We ran HSE12s on BiAgLi₂Br₆ (R3, No. 146) (+1% biaxial strain in the (0001) plane) and found that its calculated E_gap is 3.68 eV. We ran SevenNet-l3i5 (machine-learned potential) on RbIBr2 (R-3m) and found that its formation enthalpy is -1.07 eV/atom. When TiTa₂ (I4/mmm, No. 139) is calculated with DFT-LDA, the DOS near EF (about ±0.2 eV) is 1.784 states/eV per atom and the Fermi-surface average of vF is 3.429 10⁵ m/s. When MnBaGe (P4/nmm, No. 129) (-3% biaxial strain in the (100) plane, other dimensions held) is calculated with PBEsol+DMFT, the calculated E_gap is 0.00 eV. When Al₂TeSe₄ (I4/m, No. 87) is calculated with PET-OMat-S (machine-learned potential), the VRH shear modulus G is 20.18 GPa, the Young's modulus (Voigt–Reuss–Hill average) is 43.56 GPa, the elastic modulus C11 is 40.52 GPa, the elastic modulus C12 is -10.58 GPa, the elastic modulus C13 is 11.78 GPa and the elastic modulus C33 is 70.52 GPa. We ran DFT (PBEsol) on In₃V₄ (P6/mmm, No. 191) (remark: not the ground state; doubtful) and found that its ρ is 7.652 g/cm³, its lattice parameter along the a axis is 5.412 angstrom, its lattice parameter c is 4.689 angstrom and its average distance from the V site to its first coordination shell is 2.975 angstrom. We ran DFT-LDA on WGe₂ (I4/mmm, No. 139) and found that its volume is 14.6 A^3/atom. When L12 Ni₃Ge (+0.8% uniaxial strain along [111]) is calculated with r2SCAN-L, the DOS near EF (about ±0.2 eV) is 0.620 states/eV per atom, the Fermi-surface average of vF is 1.428 10⁵ m/s, the strain energy is 0.595 meV per atom and the stress along the uniaxial loading direction (positive for tension) is 2.188 GPa. We ran r2SCAN+SOC on Pd5PtCu2 (I4/mmm) and found that its formation enthalpy is -0.08 eV/atom. When VTiGe (I4/mmm, No. 139) (+0.5% uniaxial strain along [100]) is calculated with HSEsol, the DOS near EF (about ±0.2 eV) is 0.397 states/eV per atom, the strain energy is 0.017 meV per atom and the stress along the uniaxial loading direction (positive for tension) is -0.079 GPa. When Al₃Cu₂ (P-3m1, No. 164) (+1.2% shear strain between [11-20] and [0001]) is calculated with TASK, the calculated E_gap is 0.00 eV. When MgHgZnCdTe4 (Cm) is calculated with AM05, the formation enthalpy is -0.43 eV/atom.